DFT results

Q: What does DFT-r2SCAN give for Li substituting for Pd (next to 8 Pd and 4 Ta) in TaPd7 (C2/m) (1 in 28)?
A: The lattice constant a is 5.608 Å, the lattice constant b is 5.607 Å, the lattice constant c is 8.144 Å, the mean distance from the doped site to its 12 nearest neighbours is 2.712 Å and the change in volume per atom is -0.402 %.

Q: What does DFT-r2SCAN give for the (100) surface of GeSc2Te4 (I-4m2) (11.6 Å film)?
A: The ionization potential is 5.0 eV.

Task: estimate the rMS-RPBEl result for Al substituting for Pt (site 1 of 2) in a sheet of HfTiPt2Se8 (1 in 4).
Answer: work function 5.4 eV

Task: estimate the DFT-PBEsol result for a 2D sheet of RhSbSe₄.
Answer: ionization potential 5.5 eV

Q: What does r2SCAN+D3(BJ) give for a neutral vacant sulfur site (site 2 of 6) in HfSn₃S₆Se₂ (#156) (36-atom cell, from the pure elements)?
A: The formation energy is 1.9 eV.

Task: estimate the DFT-HSE06 result for the (10-10) surface of ScNiAl (P-62m) (17.7 Å film).
Answer: work function 3.5 eV

Task: estimate the rev-vdW-DF2 result for Li substituting for Ag in Ca3Ag2Zn (C2/m) (1 in 8).
Answer: density of states within about 0.4 eV of the Fermi level 0.708 states/eV per atom

Q: What does DFT-r2SCAN give for NaBaAgSnSe₄(1 0 0) (#82) (14.8 Å film)?
A: The calculated smallest direct gap is 1.572 eV.